Calculated properties

| Compound | System | Theory | Remark | Result |
|---|---|---|---|---|
| Ge-terminated Si(001)-(2×1), clean apart from the reaction site, with Ge as the top atomic layer | reaction SnH2* → Sn* + H2(g) (elimination from an adsorbed fragment; the group's H leaves with one of its own H atoms) bridging neighbouring atoms of two dimers in one row (Ge and Ge), 2.36 nm² supercell | transition-state theory on r2SCAN+rVV10 | not checked against measurements; the surface rearranged as it relaxed | decadic logarithm of the kinetic constant in 1/s from the starting configuration of the reaction path at 400 °C 6.8; decadic logarithm of the kinetic constant in 1/s from the starting configuration of the reaction path at 600 °C 8.2; decadic logarithm of the kinetic constant in 1/s from the starting configuration of the reaction path at 800 °C 9.1; decadic logarithm of the kinetic constant in 1/s from the starting configuration of the reaction path at 1000 °C 9.7 |
| otherwise clean Si (001)-2×1 surface with −3.0% in-plane lattice strain | reaction BH2* → BH* + H* (decomposition of an adsorbed fragment; the group's H moves to a surface Si atom that is three or more bonds from its site, and its B atom bonds to a surface Si atom that is two bonds from its site) at the two atoms of one dimer (Si-BH2 and Si-H), 2.22 nm² supercell | transition-state theory on r2SCAN+rVV10 | this method missed its lab check on barriers; a state with two lone dangling bonds may have a lower, spin-polarized form; the surface rearranged as it relaxed | base-10 logarithm of the barrier-crossing rate constant in s⁻¹ at 400 °C 0.6; base-10 logarithm of the barrier-crossing rate constant in s⁻¹ at 600 °C 3.6; base-10 logarithm of the barrier-crossing rate constant in s⁻¹ at 800 °C 5.5; base-10 logarithm of the barrier-crossing rate constant in s⁻¹ at 1000 °C 6.8 |